[transition-state theory on optB88-vdW//r2SCAN+rVV10 (no better than guessing on published processes)] pristine Mo(110) compared to a-SiO2 with a surface OH density of 4.1 per nm², initial uptake of MoCl5 after the inhibitor pyridine (100 Pa; a full layer wherever it stays), precursor at 10 Pa (remark: r2SCAN+rVV10 missed its lab check on sticking probabilities; first steps on ideal surfaces, not a film's selectivity; one patch of a glass that a learned potential made; the slab has a lower form; this approach missed its lab check on selectivity; uptake on Mo(110) may be too high; uptake on SiO2 may be too low): log10 of the uptake rate ratio of Mo(110) to SiO2 at 250 °C = 0.0